PBEsol ΔSCF on r2SCAN+rVV10 geometries predicts that a surface Zr atom (bonded to 6 O, and to O of the adsorbate; 1.2 Å below the adsorbate-free surface's top heavy atom) beside intact adsorbed Hf(MeCp)2Me(OMe) on ZrO2(-111) (monoclinic, hydroxylated, bridging OH at 4.5 nm⁻²) (surface coverage 0.75 nm⁻²) (remark: its lab check passed, but had no case like this; less sure for a transition metal in a compound) has a core-level Zr 3d5/2 binding-energy shift (relative to the substrate's own line) of 0.31 eV.
RPBE at r2SCAN's lattice gives C on B's site next to interstitial H in BN [F-43m] (charge -2, C1 but nearly Cs symmetry, local vibrational mode: the highest of 3, mainly a stretch of C-H) a harmonic wavenumber of 3438 cm-1.
PBEsol ΔSCF on r2SCAN+rVV10 geometries gives an O atom (in C2H3O2; bonded to C; accepting 2 H bonds from O) of reacted acetic acid (split into C2H3O2 (on Zn) and H (on O)) on hydroxylated wurtzite ZnO(10-10) with 3.0 terminal OH, 3.0 bridging OH and 3.0 H2O per nm² (surface coverage 0.75 nm⁻²) (remark: not checked against measurements; other products may be lower) a core-level O 1s binding-energy shift (relative to O bonded to C in gaseous AcOH) of -1.81 eV.
harmonic transition-state theory on optB88-vdW//rev-vdW-DF2 predicts that the reaction Co(iPr-dad)2* → Co(iPr-dad)* + iPr-dad* on Co/Si-terminated CoSi(100) precovered with 15.4 Si per nm² (1.56 nm² cell, iPr-dad: 1,4-diisopropyl-1,4-diazabutadiene) (remark: the same calculation in rev-vdW-DF2 missed its lab check on clean surfaces' barriers; the surface itself rearranges; the layer rearranges into a higher form than its reference, and a lower one may exist; an adsorbed state may be short-lived; the barrier may be far too high, as the path may not begin at the reactant's lowest pose; the layer is metastable; only an estimate, as no saddle converged) has a log10 of the backward rate constant in s⁻¹ (300 °C, per site at unit coverages) of -14.4.
PBEsol + non-self-consistent spin-orbit coupling on rescaled r2SCAN geometries gives a freestanding 3.02 nm (0001) film of MoP [#187] (conduction along [1-100] at 300 K, ordered array of 5.5 fluorine adatoms per nm² on the upper face of 19 atomic layers ending in molybdenum on both sides) (remark: not checked against measurements) a ballistic conductance per width (Fermi level shifted by -0.2 eV) of 23.2 G₀/nm, a ballistic conductance per width (Fermi level shifted by -0.1 eV) of 23.1 G₀/nm, a ballistic conductance per width (Fermi level shifted by +0.1 eV) of 21.9 G₀/nm and a ballistic conductance per width (Fermi level shifted by +0.2 eV) of 21.1 G₀/nm.
PBE0-D3(BJ)//ωB97X-D3(BJ) predicts that the gas-phase dissociation Y(OH)(OiPr)2 → Y(OH)(OiPr) + OiPr (remark: not checked against measurements) has a bond dissociation energy at 0 K of 4.59 eV.
DD-PBE0 predicts that nitrogen incorporated in place of oxygen in an amorphous Ga-Zn-O network (Ga-to-Zn ratio of 2 to 1) (O site with bonds to Ga (1.83, 1.84 Å) and Zn (2.02 Å) before defect formation, εF at the CBM, μ = ½E(N2) and ½E(O2)) (remark: a learned potential made the glass; not checked against measurements, and a related check on crystals missed; a single hole may be bound too weakly; one site in one model) has a formation energy (charge 0) of 4.59 eV.
HISS gives the Sr–vacancy complex (SrHf–VO) in monoclinic HfO2 [#14] (O site in a shell of 3 Hf, mean radius 2.08 Å, charge states 0 and -1 with net moments of 0 μB and 1 μB respectively) (remark: from an extrapolated curve; such barriers missed their lab check, and real ones can be far lower) a classical capture barrier from the configuration-coordinate curves (electron capture at charge 0) of 0.00 eV.
r2SCAN+rVV10 predicts that octafluorocyclobutane adsorbed on bare Pd(111) (intact molecule, surface coverage 0.95 nm^-2) has a deformation energy of the surface of 0.00 eV, a deformation energy of the adsorbate of 0.01 eV, an interaction energy of the deformed adsorbate and surface of -0.49 eV and a nonlocal dispersion term of the adsorption energy of -0.38 eV.
r2SCAN+rVV10 on r2SCAN geometries predicts that one impact of a neutral 50 eV Ar atom on α-quartz SiO2(0001) with 9.7 geminal silanols per nm², after adding 2.8 HF per nm² (incident along the normal, on a line that passes 1.49 Å from H 2.4 Å above the top and 1.65 Å from O 1.6 Å above the top, slab at 0 K) (remark: not checked against measurements; a longer run might end differently; one trajectory, not a mean) has a lasting energy change (of the relaxed slab holding the Ar and whatever left it, at rest, over the untouched slab and the free projectile) of 2.35 eV.
HISS gives Rh on Ga's site in zinc-blende GaAs [F-43m] (net spin 1 μB at charge +1 and 2 μB at charge 0) (remark: the spin is unsure; from an extrapolated curve; such barriers missed their lab check, and real ones can be far lower) a classical capture barrier from the configuration-coordinate curves (electron capture at charge +1) of 1.83 eV and a classical capture barrier from the configuration-coordinate curves (hole capture at charge 0) of 0.07 eV.
PBEsol ΔSCF on r2SCAN+rVV10 geometries gives an S atom (bonded to O and 2 Cl, and to Ir of the surface) of intact adsorbed SOCl2 on Ir(111), with a quarter layer of O in fcc hollows (2×2) (coverage 0.98 per nm²) (remark: at best metastable, as a reacted form is lower) a core-level S 2p3/2 binding energy (from the Fermi level, calibrated to one measured line) of 165.61 eV.